First-principles data

## LiLaAu2O5 (space group P1)
DFT-r2SCAN results
total magnetic moment per atom: 0.00 Bohr magnetons per atom

## LiZr$_{5}$Sb$_{3}$ (space group P6$_{3}$/mcm, #193)
DFT-PBE results
total magnetic moment per atom: 0.00 Bohr magnetons per atom

## TiNb (space group Pm-3m, #221)
DFT-PBE results
total magnetic moment per atom: 0.00 Bohr magnetons per atom

## RbTlCl$_{4}$ (space group I4$_{1}$/a, #88)
DFT-PBE results
total magnetic moment per atom: 0.00 Bohr magnetons per atom

## Ag$_{3}$O (space group P-31m, #162)
optB86b-vdW results
total magnetic moment per atom: 0.00 Bohr magnetons per atom

## Fe2SiO4F (space group C2/c)
PBE+U results
total magnetic moment per atom: 0.00 Bohr magnetons per atom

## TmPtZn4 (space group P63/mmc)
DFT-r2SCAN results
remark: 4f moments left out
total magnetic moment per atom: 0.00 Bohr magnetons per atom

## ScRh$_{2}$Al (space group Fm-3m, #225)
DFT-r2SCAN results
total magnetic moment per atom: 0.00 Bohr magnetons per atom